Calculated properties

At the r2SCAN level, the 24 Zn atoms in non-crystalline Ga-Zn oxide of metal composition Ga:Zn = 2:1 (quenched sample no. 6, free of defects) (remark: such values missed their lab check; a learned potential made the glass) shows an average magnitude of the ⁶⁷Zn quadrupole coupling constant C_Q over all Zn atoms of 24.8 MHz, a mean absolute ⁶⁷Zn quadrupolar coupling constant C_Q over the 20 sites coordinated by 4 O atoms of 23.3 MHz and a mean absolute ⁶⁷Zn quadrupolar coupling constant C_Q over the 3 sites coordinated by 5 O atoms of 23.5 MHz.